GaAl4P5 (Imm2, no. 44), neutral gallium self-interstitial, 30-atom cell, chemical potentials of the pure elements by PBEsol → defect formation energy 3.13 eV